Relaxed structures from a DFT study of interstitial Li in In4AsP3 (P-43m)

They can include metastable forms and reference structures, such as a clean host or a free molecule. Learned potentials proposed many of the starting structures, and made any amorphous part.

A periodic cell (As6In24LiP18, charge +1), relaxed in r2SCAN+rVV10:
49
Lattice="-5.9341 -5.9341 5.9341 -5.9341 5.9341 5.9341 -5.9341 0 -11.8683" pbc="T T T"
In -7.454 1.504 -7.449
As -5.914 0.023 -5.956
P -8.887 -2.978 -5.914
As -11.861 -0.012 -5.93
P -8.912 2.96 -5.946
In -10.447 -4.424 -4.427
In -7.437 -1.423 -4.428
In -10.369 1.508 -4.439
P -11.896 -2.946 -2.957
P -8.914 0.026 -2.954
P -2.97 -0.009 -2.969
P -11.862 2.988 -2.991
P -5.925 2.958 -2.955
In -13.367 1.51 -1.572
In -10.343 -1.523 -1.525
In -4.418 -1.507 -1.502
In -7.431 1.505 -1.496
In -10.363 4.417 -1.508
In -7.449 -4.423 -1.425
P -8.913 -2.947 0.029
As -11.854 0.001 -0.007
As -5.935 -0.013 -0.004
P -8.879 2.986 -0.007
In -10.359 -4.432 1.52
In -13.367 -1.572 1.498
In -7.424 -1.504 1.523
In -1.524 -1.502 1.491
Li -13.336 1.475 1.492
In -10.285 1.508 1.509
In -4.431 1.494 1.503
In -7.429 4.428 1.522
P -5.931 -2.977 2.978
P -14.827 0.015 2.952
P -8.882 -0.005 2.985
P -2.968 -0.009 2.967
P -11.885 2.956 2.958
P -5.925 2.96 2.966
In -7.457 -4.426 4.426
In -10.36 -1.504 4.429
In -4.431 -1.507 4.422
In -7.419 1.506 4.434
P -8.913 -2.972 5.934
As -11.857 -0.009 5.948
P -8.901 2.957 5.924
As -5.951 5.924 5.914
In -7.457 -1.502 7.426
In -10.362 1.518 7.439
P -8.91 0 8.89
In -10.362 -1.505 10.353

A periodic cell (As6In24LiP18, charge -1), relaxed in r2SCAN+rVV10:
49
Lattice="-5.9341 -5.9341 5.9341 -5.9341 5.9341 5.9341 -5.9341 0 -11.8683" pbc="T T T"
P -8.891 0.028 -8.902
In -7.341 1.442 -7.394
In -10.362 4.401 -7.419
As -5.684 -0.178 -6.183
P -8.869 -2.898 -5.962
P -8.89 2.904 -5.988
As -11.84 -5.922 -5.888
In -7.352 -1.304 -4.524
In -4.469 1.43 -4.514
In -10.453 -4.215 -4.426
In -10.388 1.517 -4.448
P -5.916 -2.893 -3.004
P -8.897 0.032 -2.968
P -2.952 0.023 -2.966
P -11.975 2.903 -3.004
P -5.876 2.897 -2.962
P -11.948 -2.859 -2.925
In -9.803 3.927 -2.063
In -10.359 -1.453 -1.498
In -4.391 -1.483 -1.507
In -13.39 1.448 -1.522
In -7.434 1.528 -1.47
In -7.448 -4.226 -1.426
As -5.929 -0.033 0.023
P -8.937 -2.873 0.084
As -11.983 -0.112 0.114
P -8.884 2.907 0.118
In -1.542 -1.5 1.512
In -10.357 1.45 1.529
In -4.446 1.498 1.525
Li -13.377 1.61 1.507
In -7.441 4.431 1.541
In -7.445 -1.474 1.58
In -13.638 -1.687 1.781
P -5.942 -2.984 2.977
P -8.91 -0.001 3.038
P -14.867 0.346 2.986
P -5.945 2.963 2.992
In -10.368 -1.546 4.433
In -4.422 -1.493 4.371
In -7.435 -4.443 4.459
In -7.437 1.502 4.462
As -11.917 0.002 5.89
As -5.941 -0.048 5.924
P -8.917 2.963 5.936
P -8.918 -2.985 5.956
In -7.509 -1.474 7.443
In -10.407 1.493 7.415
P -8.976 0 8.9

A periodic cell (As6In24LiP18, atomic moments summing to 0.3 μB), relaxed in r2SCAN+rVV10:
49
Lattice="-5.9341 -5.9341 5.9341 -5.9341 5.9341 5.9341 -5.9341 0 -11.8683" pbc="T T T"
P -8.9 -0.007 -8.9
In -7.438 1.505 -7.447
As -5.899 -0.005 -5.972
P -8.897 2.966 -5.956
P -8.891 -2.967 -5.929
As -11.847 -0.005 -5.918
As -11.864 5.92 -5.931
In -10.433 -4.384 -4.414
In -7.44 -1.431 -4.428
In -10.351 1.538 -4.427
P -11.902 -2.926 -2.955
P -8.917 0.028 -2.954
P -2.972 -0.008 -2.965
P -11.883 2.981 -2.996
In -13.376 1.51 -1.569
In -10.325 4.387 -1.551
In -10.337 -1.536 -1.52
In -4.421 -1.5 -1.494
In -7.459 1.548 -1.519
In -7.446 -4.399 -1.438
P -8.903 -2.942 0.037
As -11.856 0.003 -0.002
As -5.958 0.005 -0.027
P -8.883 2.994 0.014
In -10.363 -4.435 1.505
In -13.378 -1.57 1.513
In -7.412 -1.492 1.528
In -1.542 -1.507 1.487
Li -13.351 1.517 1.482
In -10.286 1.511 1.516
In -4.441 1.465 1.505
In -7.424 4.425 1.547
P -14.82 0.049 2.947
P -11.869 2.963 2.949
P -11.849 -2.969 2.973
P -5.937 -2.985 2.976
P -8.89 -0.02 2.988
P -5.93 2.936 2.976
In -7.443 -4.454 4.436
In -10.342 -1.524 4.446
In -4.437 -1.503 4.409
In -7.432 1.478 4.443
In -4.438 4.418 4.417
P -8.904 -3.001 5.948
As -11.868 -0.022 5.936
P -8.914 2.95 5.922
In -7.465 -1.492 7.418
In -10.372 1.496 7.436
P -8.918 -0.011 8.894

A periodic cell (As12In48LiP36, charge +1), relaxed in r2SCAN+rVV10:
97
Lattice="5.9341 11.8683 5.9341 5.9341 5.9341 -11.8683 -5.9341 11.8683 -5.9341" pbc="T T T"
In 1.417 19.316 -16.291
P 0.006 14.838 -14.843
In 4.428 13.361 -13.37
In 1.503 16.285 -13.372
In 4.43 25.261 -13.364
In 4.422 19.314 -13.284
P 2.964 8.905 -11.866
As 0.004 11.874 -11.873
P 2.976 14.839 -11.874
As 0.01 17.808 -11.875
As 5.949 17.791 -11.848
P 2.951 20.789 -11.842
In 4.416 10.37 -10.366
In 1.512 13.376 -10.374
In 7.434 13.39 -10.363
In -1.505 16.304 -10.375
In 4.423 16.293 -10.351
In 7.437 25.229 -10.36
In 1.5 19.307 -10.347
In 7.447 19.316 -10.349
In 4.431 22.24 -10.344
P 2.964 5.939 -8.897
P 5.91 8.921 -8.881
P 2.964 11.876 -8.899
P 8.886 11.894 -8.883
P 5.934 14.84 -8.897
P 0.014 14.851 -8.921
P 2.968 17.804 -8.898
P 8.902 17.803 -8.898
P 5.935 20.771 -8.897
P 2.968 23.745 -8.896
In 1.526 10.339 -7.462
In -1.5 13.376 -7.515
In 4.416 7.438 -7.432
In 7.437 10.369 -7.434
In 4.436 13.374 -7.444
In 1.51 16.299 -7.442
In 7.441 16.301 -7.437
In 4.429 19.312 -7.439
In 10.352 19.316 -7.443
In 1.512 22.236 -7.438
In 7.441 22.231 -7.441
In 4.431 25.251 -7.441
P 2.972 2.972 -5.936
P 2.964 8.902 -5.923
As 0.007 11.864 -5.939
As 5.934 11.873 -5.93
P -2.955 14.826 -5.918
P 2.986 14.849 -5.943
P 8.897 14.841 -5.928
As 0.015 17.826 -5.947
As 5.936 17.808 -5.934
As 11.85 17.79 -5.947
P 2.971 20.773 -5.936
In 1.508 7.427 -4.427
In -1.502 10.286 -4.432
In 4.437 10.36 -4.429
Li -1.473 13.346 -4.444
In 1.584 13.374 -4.429
In 7.442 13.379 -4.423
In 4.441 16.303 -4.423
In 10.351 16.296 -4.419
In -1.509 16.387 -4.423
In 1.515 19.324 -4.423
In 7.441 19.311 -4.427
In 4.435 22.231 -4.439
P 0.004 2.963 -2.964
P -2.965 5.93 -2.967
P 2.975 5.931 -2.963
P 0.012 8.882 -2.954
P 5.937 8.907 -2.962
P -2.955 11.885 -2.98
P 2.986 11.86 -2.953
P -0.016 14.825 -2.976
P 5.937 14.838 -2.964
P 2.964 17.799 -2.971
P 0.001 20.774 -2.966
P 5.928 20.768 -2.967
P 2.961 23.73 -2.984
In 1.501 4.434 -1.517
In 4.423 7.455 -1.51
In 1.51 10.361 -1.506
In 4.44 13.381 -1.499
In 1.517 16.302 -1.498
In 7.442 16.297 -1.506
In 4.43 19.296 -1.509
In 1.509 22.231 -1.51
As 0.009 5.93 0.006
P 2.967 8.906 0.003
As 5.937 11.868 0.003
P 2.966 14.832 0
As -0.005 17.797 -0.005
As 5.934 17.797 0.002
P 2.955 20.751 -0.011
In 4.428 10.367 1.509
In 7.441 13.383 1.497
In 4.428 16.294 1.509

A periodic cell (As6In24LiP18, charge +1), relaxed in HSE06:
49
Lattice="-5.9341 -5.9341 5.9341 -5.9341 5.9341 5.9341 -5.9341 0 -11.8683" pbc="T T T"
In -7.454 1.504 -7.449
As -5.914 0.023 -5.956
P -8.887 -2.978 -5.914
As -11.861 -0.012 -5.93
P -8.912 2.96 -5.946
In -10.447 -4.424 -4.427
In -7.437 -1.423 -4.428
In -10.369 1.508 -4.439
P -11.896 -2.946 -2.957
P -8.914 0.026 -2.954
P -2.97 -0.009 -2.969
P -11.862 2.988 -2.991
P -5.925 2.958 -2.955
In -13.367 1.51 -1.572
In -10.343 -1.523 -1.525
In -4.418 -1.507 -1.502
In -7.431 1.505 -1.496
In -10.363 4.417 -1.508
In -7.449 -4.423 -1.425
P -8.913 -2.947 0.029
As -11.854 0.001 -0.007
As -5.935 -0.013 -0.004
P -8.879 2.986 -0.007
In -10.359 -4.432 1.52
In -13.367 -1.572 1.498
In -7.424 -1.504 1.523
In -1.524 -1.502 1.491
Li -13.336 1.475 1.492
In -10.285 1.508 1.509
In -4.431 1.494 1.503
In -7.429 4.428 1.522
P -5.931 -2.977 2.978
P -14.827 0.015 2.952
P -8.882 -0.005 2.985
P -2.968 -0.009 2.967
P -11.885 2.956 2.958
P -5.925 2.96 2.966
In -7.457 -4.426 4.426
In -10.36 -1.504 4.429
In -4.431 -1.507 4.422
In -7.419 1.506 4.434
P -8.913 -2.972 5.934
As -11.857 -0.009 5.948
P -8.901 2.957 5.924
As -5.951 5.924 5.914
In -7.457 -1.502 7.426
In -10.362 1.518 7.439
P -8.91 0 8.89
In -10.362 -1.505 10.353

A periodic cell (As6In24LiP18, net moment 1 μB), relaxed in HSE06:
49
Lattice="-5.9341 -5.9341 5.9341 -5.9341 5.9341 5.9341 -5.9341 0 -11.8683" pbc="T T T"
In -7.444 1.504 -7.448
As -5.902 -0.006 -5.972
P -8.9 2.96 -5.955
P -8.887 -2.97 -5.934
As -11.851 -0.005 -5.92
As -11.864 5.929 -5.931
In -10.426 -4.379 -4.411
In -7.445 -1.435 -4.424
In -10.352 1.54 -4.42
P -11.9 -2.938 -2.952
P -8.912 0.033 -2.953
P -2.966 -0.01 -2.966
P -11.882 2.98 -2.989
In -13.377 1.507 -1.574
In -10.331 -1.54 -1.529
In -4.416 -1.5 -1.496
In -7.454 1.55 -1.516
In -10.328 4.382 -1.546
In -7.453 -4.389 -1.443
P -8.907 -2.944 0.035
As -11.862 -0.006 0
As -5.952 0.002 -0.018
P -8.887 2.986 0.012
In -10.358 -4.435 1.508
In -13.385 -1.581 1.521
In -7.419 -1.497 1.53
In -1.534 -1.505 1.49
Li -13.352 1.515 1.482
In -10.287 1.51 1.515
In -4.436 1.477 1.508
In -7.426 4.426 1.536
P -11.868 2.962 2.948
P -11.846 -2.975 2.971
P -5.935 -2.984 2.973
P -14.822 0.047 2.95
P -8.89 -0.02 2.988
P -2.968 -0.009 2.964
P -5.932 2.945 2.974
In -7.446 -4.445 4.432
In -10.348 -1.519 4.44
In -4.438 -1.502 4.407
In -7.433 1.486 4.438
In -4.436 4.42 4.419
P -8.906 -2.991 5.942
As -11.87 -0.01 5.934
P -8.91 2.953 5.926
In -7.461 -1.5 7.423
In -10.367 1.497 7.44
P -8.917 -0.017 8.89

A periodic cell (As6In24LiP18, charge -1), relaxed in HSE06:
49
Lattice="-5.9341 -5.9341 5.9341 -5.9341 5.9341 5.9341 -5.9341 0 -11.8683" pbc="T T T"
P -8.881 0.03 -8.895
In -7.338 1.44 -7.379
In -10.37 4.408 -7.416
As -5.686 -0.186 -6.176
P -8.867 -2.901 -5.964
P -8.896 2.909 -5.992
As -11.845 -5.913 -5.885
In -7.352 -1.311 -4.523
In -4.483 1.433 -4.516
In -10.447 -4.218 -4.424
In -10.378 1.522 -4.441
P -5.911 -2.896 -3.008
P -8.897 0.022 -2.969
P -2.962 0.025 -2.977
P -11.975 2.907 -3.005
P -5.876 2.904 -2.957
P -11.947 -2.867 -2.919
In -9.812 3.933 -2.055
In -10.366 -1.452 -1.492
In -4.392 -1.481 -1.509
In -13.384 1.448 -1.52
In -7.44 1.529 -1.479
In -7.447 -4.226 -1.43
As -5.933 -0.026 0.01
P -8.942 -2.878 0.082
As -11.992 -0.118 0.12
P -8.882 2.91 0.115
In -1.541 -1.5 1.509
In -10.359 1.449 1.519
In -4.441 1.491 1.522
Li -13.375 1.603 1.505
In -7.439 4.432 1.539
In -7.443 -1.474 1.568
In -13.651 -1.7 1.791
P -5.944 -2.982 2.98
P -8.913 -0.006 3.03
P -14.862 0.347 2.984
P -5.938 2.96 2.988
In -10.372 -1.539 4.44
In -4.421 -1.489 4.375
In -7.439 -4.447 4.455
In -7.436 1.5 4.455
As -11.916 0.013 5.897
As -5.931 -0.035 5.926
P -8.918 2.959 5.931
P -8.914 -2.984 5.956
In -7.497 -1.473 7.441
In -10.402 1.495 7.422
P -8.967 -0.004 8.904

A periodic cell (As6In24LiP18, charge +1), relaxed in DD-RSH-CAM:
49
Lattice="-5.9341 -5.9341 5.9341 -5.9341 5.9341 5.9341 -5.9341 0 -11.8683" pbc="T T T"
In -7.454 1.504 -7.449
As -5.914 0.023 -5.956
P -8.887 -2.978 -5.914
As -11.861 -0.012 -5.93
P -8.912 2.96 -5.946
In -10.447 -4.424 -4.427
In -7.437 -1.423 -4.428
In -10.369 1.508 -4.439
P -11.896 -2.946 -2.957
P -8.914 0.026 -2.954
P -2.97 -0.009 -2.969
P -11.862 2.988 -2.991
P -5.925 2.958 -2.955
In -13.367 1.51 -1.572
In -10.343 -1.523 -1.525
In -4.418 -1.507 -1.502
In -7.431 1.505 -1.496
In -10.363 4.417 -1.508
In -7.449 -4.423 -1.425
P -8.913 -2.947 0.029
As -11.854 0.001 -0.007
As -5.935 -0.013 -0.004
P -8.879 2.986 -0.007
In -10.359 -4.432 1.52
In -13.367 -1.572 1.498
In -7.424 -1.504 1.523
In -1.524 -1.502 1.491
Li -13.336 1.475 1.492
In -10.285 1.508 1.509
In -4.431 1.494 1.503
In -7.429 4.428 1.522
P -5.931 -2.977 2.978
P -14.827 0.015 2.952
P -8.882 -0.005 2.985
P -2.968 -0.009 2.967
P -11.885 2.956 2.958
P -5.925 2.96 2.966
In -7.457 -4.426 4.426
In -10.36 -1.504 4.429
In -4.431 -1.507 4.422
In -7.419 1.506 4.434
P -8.913 -2.972 5.934
As -11.857 -0.009 5.948
P -8.901 2.957 5.924
As -5.951 5.924 5.914
In -7.457 -1.502 7.426
In -10.362 1.518 7.439
P -8.91 0 8.89
In -10.362 -1.505 10.353

A periodic cell (As6In24LiP18, net moment 1 μB), relaxed in DD-RSH-CAM:
49
Lattice="-5.9341 -5.9341 5.9341 -5.9341 5.9341 5.9341 -5.9341 0 -11.8683" pbc="T T T"
In -7.444 1.504 -7.447
As -5.901 -0.008 -5.973
P -8.901 2.961 -5.957
P -8.885 -2.972 -5.933
As -11.847 -0.005 -5.918
As -11.863 5.929 -5.93
In -10.426 -4.376 -4.408
In -7.446 -1.435 -4.423
In -10.35 1.543 -4.419
P -11.904 -2.936 -2.952
P -8.913 0.033 -2.952
P -2.968 -0.01 -2.967
P -11.882 2.984 -2.991
In -13.375 1.508 -1.575
In -10.331 -1.542 -1.529
In -4.417 -1.502 -1.498
In -7.455 1.551 -1.518
In -10.326 4.382 -1.548
In -7.456 -4.386 -1.443
P -8.908 -2.942 0.039
As -11.863 -0.007 0.001
As -5.954 0.002 -0.021
P -8.885 2.989 0.012
In -10.359 -4.435 1.508
In -13.385 -1.583 1.521
In -7.418 -1.497 1.532
In -1.536 -1.504 1.488
Li -13.352 1.514 1.482
In -10.287 1.511 1.514
In -4.435 1.476 1.508
In -7.425 4.427 1.538
P -14.821 0.046 2.949
P -11.87 2.961 2.946
P -11.844 -2.974 2.971
P -5.934 -2.986 2.975
P -8.89 -0.018 2.987
P -2.967 -0.01 2.966
P -5.932 2.943 2.974
In -7.447 -4.447 4.432
In -10.346 -1.519 4.441
In -4.436 -1.505 4.408
In -7.433 1.484 4.439
In -4.436 4.42 4.417
P -8.906 -2.993 5.942
As -11.872 -0.01 5.932
P -8.911 2.95 5.926
In -7.464 -1.499 7.422
In -10.367 1.496 7.44
P -8.916 -0.015 8.891

A periodic cell (As6In24LiP18, charge -1), relaxed in DD-RSH-CAM:
49
Lattice="-5.9341 -5.9341 5.9341 -5.9341 5.9341 5.9341 -5.9341 0 -11.8683" pbc="T T T"
P -8.88 0.033 -8.892
In -7.33 1.434 -7.376
In -10.368 4.405 -7.415
As -5.674 -0.202 -6.188
P -8.863 -2.902 -5.962
P -8.889 2.907 -5.995
As -11.841 -5.914 -5.883
As -11.86 -0.036 -5.939
In -7.349 -1.309 -4.526
In -4.486 1.427 -4.522
In -10.449 -4.214 -4.422
In -10.375 1.529 -4.438
P -5.914 -2.896 -3.012
P -8.895 0.022 -2.971
P -2.964 0.028 -2.978
P -11.977 2.912 -3.001
P -5.874 2.902 -2.963
P -11.951 -2.864 -2.915
In -9.819 3.941 -2.048
In -10.365 -1.451 -1.493
In -4.392 -1.483 -1.512
In -13.385 1.447 -1.519
In -7.444 1.535 -1.481
In -7.449 -4.221 -1.429
As -5.936 -0.025 0.005
P -8.945 -2.876 0.087
As -11.995 -0.122 0.123
P -8.887 2.916 0.117
In -1.544 -1.498 1.509
In -10.36 1.447 1.52
In -4.442 1.489 1.522
Li -13.377 1.602 1.506
In -7.439 4.434 1.54
In -7.443 -1.474 1.571
In -13.648 -1.698 1.788
P -5.944 -2.984 2.981
P -8.913 -0.005 3.032
P -14.863 0.345 2.985
P -5.938 2.96 2.987
In -10.371 -1.542 4.438
In -4.418 -1.492 4.374
In -7.439 -4.448 4.456
In -7.434 1.5 4.456
As -11.918 0.011 5.892
P -8.919 2.959 5.931
P -8.915 -2.986 5.957
In -7.499 -1.472 7.441
In -10.403 1.494 7.421
P -8.97 -0.003 8.904
